Simulation summary

Calculations on MnPd15Au4 (P4/mmm) with r²SCAN yield a resistivity times mean free path along worst axis of 10.7 ×10⁻¹⁶ Ω m² and a spin polarisation of current of 28 %.
With r²SCAN, we obtain for Ti5TaRh2 (I4/mmm) a resistivity times mean free path along worst axis of 17.2 ×10⁻¹⁶ Ω m².
With r²SCAN, we obtain for Y2Mg3Cu9 (C222) a resistivity times mean free path along worst axis of 15.0 ×10⁻¹⁶ Ω m².
Calculations on Ba5Pt2Au2 (Cmce) with r²SCAN yield a resistivity times mean free path along worst axis of 74.7 ×10⁻¹⁶ Ω m².
Calculations on ScPd2Ag (P4/mmm) with r²SCAN yield a resistivity times mean free path along worst axis of 48.2 ×10⁻¹⁶ Ω m².
With r²SCAN, we obtain for Ti2IrPd2PtAl2 (P-4m2) a resistivity times mean free path along worst axis of 13.2 ×10⁻¹⁶ Ω m².
Calculations on SrLa2Pd4As4 (Pmmm) with r²SCAN yield a resistivity times mean free path along worst axis of 68.7 ×10⁻¹⁶ Ω m².
Calculations on Ni3Mn3S8 (R-3m) with r²SCAN yield a resistivity times mean free path along worst axis of 27.8 ×10⁻¹⁶ Ω m² and a spin polarisation of current of 52 %.
Calculations on Sr2PdPt3Sb4 (P-4m2) with r²SCAN yield a resistivity times mean free path along worst axis of 37.3 ×10⁻¹⁶ Ω m².
With r²SCAN, we obtain for Mg4Pd15Sn (P4/mmm) a resistivity times mean free path along worst axis of 16.3 ×10⁻¹⁶ Ω m².
Calculations on BaAgGa2Al (I-4m2) with r²SCAN yield a resistivity times mean free path along worst axis of 17.7 ×10⁻¹⁶ Ω m².
Calculations on Zr5AlSb2 (I4/mcm) with r²SCAN yield a resistivity times mean free path along worst axis of 44.4 ×10⁻¹⁶ Ω m².
Calculations on Mn2Co3Ge (Cmmm) with r²SCAN yield a resistivity times mean free path along worst axis of 19.7 ×10⁻¹⁶ Ω m² and a spin polarisation of current of 65 %.
With r²SCAN, we obtain for Ca4MgZn (P4/mmm) a resistivity times mean free path along worst axis of 15.5 ×10⁻¹⁶ Ω m².
Calculations on Ag2Au4Sn3 (C2/m) with r²SCAN yield a resistivity times mean free path along worst axis of 25.9 ×10⁻¹⁶ Ω m².
With r²SCAN, we obtain for SrInGa3 (Cmcm) a resistivity times mean free path along worst axis of 54.7 ×10⁻¹⁶ Ω m².
With r²SCAN, we obtain for Ti6Ru5Ga (Immm) a resistivity times mean free path along worst axis of 33.4 ×10⁻¹⁶ Ω m².
With r2SCAN+rVV10, we obtain for Sr3La3ScSe8 (R-3m) a resistivity times mean free path along worst axis of 35.4 ×10⁻¹⁶ Ω m².
Calculations on Sc6MnAl2 (P-62m) with r²SCAN yield a resistivity times mean free path along worst axis of 50.5 ×10⁻¹⁶ Ω m² and a spin polarisation of current of -16 %.
With r²SCAN, we obtain for Hf2GeSi (P21/m) a resistivity times mean free path along worst axis of 42.6 ×10⁻¹⁶ Ω m².
With r²SCAN, we obtain for Sc2NiSi2 (P4/mbm) a resistivity times mean free path along worst axis of 34.3 ×10⁻¹⁶ Ω m².
Calculations on Y3GeC (Cmcm) with r²SCAN yield a resistivity times mean free path along worst axis of 108 ×10⁻¹⁶ Ω m² and a spin polarisation of current of 41 %.
With r²SCAN, we obtain for Hf2Mo3Cr (R-3m) a resistivity times mean free path along worst axis of 36.3 ×10⁻¹⁶ Ω m².
With r²SCAN, we obtain for La2YMg2 (Cmmm) a resistivity times mean free path along worst axis of 30.7 ×10⁻¹⁶ Ω m².
With r²SCAN, we obtain for Ba2Pt2Ga (C2/c) a resistivity times mean free path along worst axis of 93.2 ×10⁻¹⁶ Ω m².
Calculations on TaNbSn (I4mm) with r²SCAN yield a resistivity times mean free path along worst axis of 19.5 ×10⁻¹⁶ Ω m².
Calculations on Ni2AuSe4 (P-1) with r²SCAN yield a resistivity times mean free path along worst axis of 42.5 ×10⁻¹⁶ Ω m².
With r²SCAN, we obtain for HfTi3Mn8 (P3m1) a resistivity times mean free path along worst axis of 42.3 ×10⁻¹⁶ Ω m².
Calculations on CaNiSn4 (Cmcm) with r²SCAN yield a resistivity times mean free path along worst axis of 43.7 ×10⁻¹⁶ Ω m².
With r²SCAN, we obtain for CaB4 (P4/mbm) a resistivity times mean free path along worst axis of 38.1 ×10⁻¹⁶ Ω m².
Calculations on Na6PtGe2 (R-3m) with r²SCAN yield a resistivity times mean free path along worst axis of 137 ×10⁻¹⁶ Ω m².
With r²SCAN, we obtain for YNi11Si (C2/m) a resistivity times mean free path along worst axis of 17.6 ×10⁻¹⁶ Ω m² and a spin polarisation of current of 51 %.